Within DFT-HSE06, Mg substituting for Ta (Mg_Ta) in anosovite-type tantalum(V) nitride (8f Wyckoff site, 6 N neighbours, mean distance 2.09 Å) (remark: this charge state isn't settled) is found to have a d_min(Mg–N), q = +1 of 2.06 Å, a Mg displacement from the ideal lattice site, charge state +1 of 0.21 Å, a d_min(Mg–N), q = 0 of 2.05 Å, a Mg displacement from the ideal lattice site, charge state 0 of 0.20 Å, a d_min(Mg–N), q = -3 of 2.06 Å and a Mg displacement from the ideal lattice site, charge state -3 of 0.04 Å.

Within DFT-HSE06, Mg in an interstitial position (Mgᵢ) in Al₇BN₈ (Cm) (alloy with ordered site occupancies) is found to have a d_min(Mg–N), q = +2 of 1.91 Å.

Within DD-RSH-CAM, Mg substituting for In (Mg_In) in indium aluminum nitride InAl₇N₈ (Cm) (alloy with ordered site occupancies) is found to have a d_min(Mg–N), q = 0 of 1.98 Å, a Mg displacement from the ideal lattice site, charge state 0 of 0.07 Å, a d_min(Mg–N), q = -1 of 2.01 Å and a Mg displacement from the ideal lattice site, charge state -1 of 0.02 Å.

Mg substituting for Si (Mg_Si) in silicon carbodiimide nitride (Aea2) was studied in DFT-r2SCAN (remark: this charge state isn't settled), where its d_min(Mg–N), q = +4 equals 1.94 Å, its Mg displacement from the ideal lattice site, charge state +4 equals 3.63 Å, its d_min(Mg–N), q = -1 equals 1.97 Å, its Mg displacement from the ideal lattice site, charge state -1 equals 0.19 Å, its d_min(Mg–N), q = -2 equals 1.98 Å and its Mg displacement from the ideal lattice site, charge state -2 equals 0.27 Å.

Interstitial Mg in YAl3N4 (Cm) (an ordered alloy) was studied in DFT-r2SCAN, where its d_min(Mg–N), q = +2 equals 2.10 Å and its d_min(Mg–N), q = 0 equals 2.09 Å.